{"compound": "cubic Ag4 Cd1 Gd1", "space_group": "#216", "method": "r²SCAN", "calculated band-gap energy [eV]": 0.0}